First-principles data

compound; space group; case; functional; remark; result
P4Se4; I-42m, no. 121; -; rev-vdW-DF2; -; density 3.70 g/cm³
SrO2; P3121; gap: G0W0; the Bethe-Salpeter equation (on r2SCAN's bands); -; "binding energy of the lowest singlet exciton by the Bethe-Salpeter equation 2.559 eV; height of the first bright exciton above the lowest singlet 0.000 meV; separation of the lowest singlet from the first that isn't dark 0.000 meV; total oscillator strength of the first bright exciton 0.11 per nm³; best-polarised oscillator strength of the first bright exciton 0.2 per nm³; height of the lowest singlet exciton above the lowest triplet 1121.6 meV"
CaCdFeTaO6; R3; -; r2SCAN+U; -; formation energy -2.55 eV/atom
SrZn2Ga2N4; P4/m, no. 83; -; r2SCAN; -; "density 6.11 g/cm³; energy above competing phases 26 meV/atom; cohesive energy 3.79 eV/atom"
VO2(M1); P21/c; -; r2SCAN+U; -; lowest optical vibration 102 cm⁻¹
TlSbO2; I-4, no. 82; -; r2SCAN; -; "shear modulus 10 GPa; Young's modulus 24 GPa"
Bi2SnS4; R-3m; -; r2SCAN+rVV10; -; magnetic moment 0.00 μB/atom
Ca3ZrTi2Si3O15; C2/c; -; PBE0; without LO-TO splitting; highest zone-center phonon 1014 cm-1
CoNi2Si6(13-1); C2/c, no. 15; nonmagnetic calculation; PBEsol; -; work function 4.89 eV
Pb2SeS; R-3m; -; r2SCAN+rVV10; -; formation energy -0.67 eV/atom
NaMg3NbAs4; P-43m; temperature: 300; derived from AMSET without the carriers' screening of phonons (r2SCAN's bands fitted to HSE06's, with spin-orbit coupling), and from the phonons' Boltzmann equation (r2SCAN); -; peak figure of merit with holes at 600 K for the lattice scaled from 300 K 0.25
InSbTe; P-3m1, no. 164; -; r2SCAN+rVV10; -; bulk modulus 48 GPa